DFT results

At the HSE06 level, BaMg(BO3)F (P-6c2) shows a theoretical electronic band gap of 6.0 eV.
According to r2SCAN, Li3Ni2GaGe2 (R3m) has a theoretical electronic band gap of 0.0 eV.
At the PBE level, K3TaSe4 (P-43m) shows an atomic volume of 66 Å³/atom.
At the r2SCAN level, Na2FeTiO4 (P2/m) shows a spin polarisation of the current along its most favourable direction of 7 %, a largest altermagnetic band splitting of 0.13 eV, an avg. altermagnetic splitting ΔE_avg of 0.046 eV and an energy by which the lowest altermagnetic ordering is favored over its best non-AM competitor of 0.0 meV per magnetic atom.
According to r2SCAN+rVV10, BaCrF5 (C2/c) has a magnetization M of 0.0 μB per atom.
According to HSE06, CaIn2Te2I2 (P3m1) has a theoretical electronic band gap of 1.8 eV.
According to HSE06, CN (Pnnm) has a theoretical smallest direct gap of 6.07 eV.
According to r2SCAN, Rb3Mo2Cl9 (R3m) has a magnetization M of 0.4 μB per atom.
According to PBE, AlCr2O5 (C2/c) has a G-modulus of 112 GPa and a Young's modulus E of 283 GPa.
According to r2SCAN+rVV10, ordered Hg0.5Cd0.5Te (R32) has a magnetization M of 0.0 μB per atom.
According to r2SCAN, LiLu5S8 (C2/m) has a magnetization M of 0.0 μB per atom.
According to PBE, Tm2Ir5B2 (R-3m) has a G-modulus of 96.4 GPa and a Young's modulus E of 253 GPa.
According to r2SCAN, Na2Li2Si3O8 (I-4) has a theoretical electronic band gap of 5.1 eV.
According to r2SCAN, Mg5Ni3Mn4O7 (P4/mmm) has a formation energy from the elements of -2.0 eV/atom.
At the r2SCAN+rVV10 level, BiThTe2 (C2/m) shows a theoretical electronic band gap of 0.0 eV.
According to r2SCAN, Li47N11Te7 (Cm) has an atomic volume of 13 Å³/atom.
At the r2SCAN level, YInO3 (P63cm) shows a magnetization M of 0.0 μB per atom.
According to r2SCAN, GdCoGe (Pnma) has a formation energy from the elements of -0.6 eV/atom.
According to r2SCAN+D4, SbO2H5Cl6 (C2/c) has a magnetization M of 0.0 μB per atom.
At the r2SCAN+U level, Cr3WO8 (Cmmm) shows a formation energy from the elements of -2.3 eV/atom.
At the r2SCAN+D4 level, PH2Cl (P212121) shows a formation energy from the elements of -0.3 eV/atom.
At the r2SCAN level, RbNdTe4 (P4/nbm) shows a mass per unit volume of 5.48 g/cm³ and an energy above the convex hull of competing phases of -12 meV atom⁻¹.
At the r2SCAN+rVV10 level, LaAuO2 (Cmcm) shows a mass per unit volume of 8.82 g/cm³, an energy above the convex hull of competing phases of 206 meV atom⁻¹ and a crystal binding energy relative to isolated atoms of 5.70 eV/atom.
At the r2SCAN level, PdPb9 (I4/m) shows a formation energy from the elements of -0.1 eV/atom.